DFT results

RPBE//r2SCAN+rVV10 predicts that the reaction O(g) → O(surface) on dimerized Ge(100)-(2×1) surface with one Cl per dimer atom, after 3.1 O/nm² are adsorbed (lateral cell area of 1.28 nm²) (remark: r2SCAN+rVV10 missed its lab check on metals; a rebuilt layer, which a real surface needn't reach) has a mean ΔE_rxn from zero up to this coverage of -4.70 eV.
HSE06 ΔSCF on r2SCAN geometries predicts that a Tc dopant on a Si site (Tc_Si) in 4H-SiC (4H polytype, charge -1, on the Si site with 4 C at 1.89 to 1.90 Å, atom: C with 3 Si at 1.86 Å and 1 Tc at 2.02 Å, 2.0 Å from the defect) (remark: such values missed their lab check) has a C 1s XPS chemical shift vs. the equivalent site in the defect-free crystal of -0.88 eV and a C 1s binding energy minus its site-averaged value in the defect-free lattice of -0.86 eV.
r2SCAN ΔSCF gives a Lu–Nb defect pair (Lu_Hf–Nb_Hf) in monoclinic HfO2 (charge 0, atom: O with 1 Nb at 1.89 Å, 1 Hf at 2.18 Å and 1 Lu at 2.21 Å, 1.9 Å from the defect) (remark: such values missed their lab check) an O 1s XPS chemical shift vs. the equivalent site in the defect-free crystal of 0.19 eV, an O 1s binding energy minus its site-averaged value in the defect-free lattice of -0.06 eV, an initial-state O 1s binding-energy shift with respect to the corresponding site in the pristine crystal of 0.45 eV and a core-hole screening component of the oxygen 1s XPS chemical shift vs. the same crystallographic site in the defect-free crystal of -0.26 eV.
r2SCAN predicts that interstitial Zn (Zn_i) diffusion in NiSi2 (nickel silicide) (Fm-3m, no. 225) has a QB(Zn, TS) from Bader charge analysis of 0.24 e, a magnetic moment of Zn at the transition state of 0.01 Bohr magnetons, a V_rel (saddle point) of 19.7 Å³, a shortest Zn-Si interatomic distance at the saddle point of 2.29 angstrom and a shortest Zn-Ni interatomic distance at the saddle point of 2.37 angstrom.
r2SCAN on HSE06 geometries gives an Al–B defect pair (Al_Mg–B_Mg) in MgO (magnesium oxide) (charge +1, spin 1/2, about Cs symmetry, nucleus: O with 5 Mg at 1.96 to 2.05 Å, 2.76 Å from the atom with the most spin) a ¹⁷O quadrupole coupling constant of 1.53 MHz and a Voronoi atomic spin population ρ of 0.040 electrons.
r2SCAN predicts that a Ca dopant on a Mo site (Ca_Mo) in Mo3Si (molybdenum silicide) (Pm-3n, no. 223) (element-rich limits at μi = μi(pure element) or where a vacancy formation energy reaches zero, other compounds neglected) (remark: not checked against measurements) has a defect formation energy of dissolved Ca, Mo-rich chemical potentials, bulk Ca reference of 2.90 eV and a defect formation energy of dissolved Ca, Si-rich chemical potentials, bulk Ca reference of 2.46 eV.
harmonic transition-state theory on RPBE//rev-vdW-DF2 predicts that the surface reaction SiCl4* → SiCl3* + Cl* on silicon-terminated tetragonal WSi2(112) precovered with 4.8 CH3/nm² (simulation cell of 1.24 nm² in the surface plane) (remark: only an estimate, as no saddle converged; may be too fast, as any rise to the separated fragments isn't counted) has a log10 of the reactive sticking coefficient at 300 °C, neglecting site blocking by the layer of -24.5.
DD-PBE0 on HSE06 geometries predicts that an Os dopant on a Zn site (Os_Zn) in ZnO (zinc oxide) (charge +1, spin 3/2, about Cs symmetry, nucleus: Zn with 4 O at 1.92 to 2.07 Å, 2.96 Å from the atom with the most spin, mean of 2 alike) (remark: the ground state is unsure) has a CQ(⁶⁷Zn) of 27.5 MHz and a Voronoi atomic spin population ρ of 0.006 electrons.